Calculated properties

## Al6 As4 P1 Sb1 (space group C222)
PET-MAD-S 1.6+D3(BJ) (machine-learned potential) results
speed of sound (longitudinal, polycrystalline): 5.708 km/s
polycrystalline shear wave velocity: 3.261 km/s
θ_D from the mean sound velocity: 378.5 K